Simulation summary

crystal  space group  theory  result
orthorhombic Ni2Cu3  Immm, No. 71  AM05  density of states within about 0.2 eV of the Fermi energy 0.998 states/eV per atom; max. atomic spin moment m_s 0.081 μ_B
Au3In4  C2/m  r2SCAN  formation energy from the elements -0.29 eV/atom
RhPtAgAl  F-43m  LAK  atomic volume 15.9 A^3/atom
BaZn2Si  R3m  PBEsol  formation energy from the elements -0.20 eV/atom